Calculated properties

At the HSE06 on r2SCAN geometries level, As on Al's site at the As core of the perfect 60° dislocation in AlAs (F-43m) (Burgers vector 1/2⟨110⟩, line along ⟨110⟩, glide plane (111), core structure: glide set, with a 5/7 ring and a single period, one defect per 16.1 Å of line) (remark: the same calculation in r2SCAN missed its lab check in Si; includes the potential of a charged line, which depends on the cell) shows a segregation energy from the bulk (charge state +1) to the dislocation core (charge state +2), Fermi level at mid-gap, sign chosen so that positive means attraction of 0.79 eV, a dislocation binding energy of the defect with charge +2, positive if attractive of 1.14 eV and a dislocation binding energy of the defect with charge +1, positive if attractive of 0.73 eV.

According to optB88-vdW//rev-vdW-DF2, the decomposition of surface-bound N2O to surface-bound N2 and O on Ru(0001) with 2.0 coadsorbed CH2CHCHCH2 per nm² (surface cell area 1.02 nm²) (remark: the same calculation in rev-vdW-DF2 missed its lab check on clean surfaces' barriers) has an intrinsic activation energy of the surface step, from the adsorbed reactant of 0.12 eV, a reverse activation barrier from the separately adsorbed products of 2.97 eV and a transition-state level on the energy profile, with the gas-phase reactant as zero of -1.38 eV.

At the r2SCAN molecular dynamics level, the recoil ejection of Pd from the surface of bare Pd(111) surface (E_recoil = 5.729 eV, directed along the outward normal, on the topmost Pd (9 Pd–Pd bonds to the slab), A_cell = 0.79 nm², T = 0 K, single run) shows a normal kinetic energy of the Pd atom at 159.88 fs of 0.84 eV and a normal kinetic energy of the Pd atom at 207.88 fs of 0.58 eV.

At the optB88-vdW//rev-vdW-DF2 level, AlH3(N(CH3)3) adsorbed on Al/Cu-terminated θ-CuAl2(101) (remark: the same calculation in rev-vdW-DF2 missed its lab check; a bond is so stretched that an adsorbate may be little more than its pieces) shows a binding energy to the surface (negative if bound) of -1.16 eV and an E_f (vs. Al(s), CH4(g), NH3(g), H2(g)) of 1.23 eV.

According to DD-r2SCAN, the Ta interstitial in sapphire (aluminum(III) oxide) (overall spin moment 2 μB when the defect charge is +1, 1 μB when it is 0) (remark: from an extrapolated curve; such barriers missed their lab check, and real ones can be far lower) has a classical electron capture barrier at charge +1 from the configuration coordinate diagram of 0.14 eV.

According to r2SCAN ΔSCF on r2SCAN+rVV10 geometries, a surface O atom (bonded to H and 2 Hf; 0.1 Å below the adsorbate-free surface's top heavy atom) beside reacted HBr (split into Br (on Hf) and H (on O)) on fluorinated monoclinic HfO2(001), with 7.6 bridging F per nm² (coverage 0.95 per nm²) (remark: its lab check passed, but had no case like this; one of several forms of this termination; the surface is metastable, as it has a lower form; other products may be lower) has an O 1s BE (vs. E_vac of the adsorbate-free surface, one-point calibration to experiment) of 537.84 eV, an O 1s core-level shift with respect to the substrate line of 1.40 eV, an initial-state contribution to the O 1s core-level shift relative to the substrate peak of 0.40 eV and a final-state term of ΔE_B(O 1s) relative to the substrate peak of 1.00 eV.

According to r2SCAN+rVV10, a single Pt adatom on monolayer h-BN under 1.5% of biaxial tension has a shortest distance to an B atom at the transition state of the lowest-barrier hop of 2.15 Å, a saddle-point height over the outermost atom of the clean surface, lowest-energy hopping path of 2.11 Å, a q_Bader(TS), lowest-barrier hop of -0.10 e and an absolute Hirshfeld spin moment of the adatom at the saddle point of the easiest hop of 0.00 Bohr magnetons.

At the binary-encounter-Bethe (BEB) theory on G0W0 levels//ωB97X-D3(BJ) level, gaseous MoCpMe(CO) (name: carbonyl(cyclopentadienyl)(methyl)molybdenum) (remark: not checked against measurements; a ground state's spin is unsure) shows a total electron impact ionisation cross-section at 50 eV of 24.0 Å², a total electron impact ionisation cross-section at 70 eV of 25.1 Å², a total electron impact ionisation cross-section at 100 eV of 24.3 Å², a total electron impact ionisation cross-section at 200 eV of 19.2 Å², a total electron impact ionisation cross-section at 500 eV of 11.3 Å² and a total electron impact ionisation cross-section at 1000 eV of 6.84 Å².